- Ti$_5$C$_4$O (Immm): GGA-PBEsol formation energy -1.3 eV per atom
- Rh$_3$Al$_4$(10$\bar{1}$1) slab (R$\bar{3}$m), 10.7 Å thick film: SevenNet-l3i5 (machine-learned potential) specific surface energy 1.7 J/m^2